Computed values

Crystal	Space group	Functional	Remark	Average electron effective mass [m_e]
KLi5F6	C2/m	LDA	-	0.75
ordered Rb0.5K0.5ZnAs	P-3m1, no. 164	TASK	-	0.12
CdRbCl3	P6_3/mmc, no. 194	r²SCAN+SOC	-	0.43
ZnBeSi2P4	I-4, no. 82	PBEsol	doubtful	0.31
GeSn2Se2Te	P3m1, no. 156	HSE06	-	0.24
ScY2AlN4	P2/m	TASK	doubtful	0.31
GaAg2BS4	I-4, no. 82	HSE06	-	0.22
BiLi2RbBr3Cl3	P1, no. 1	r2SCAN	-	1.07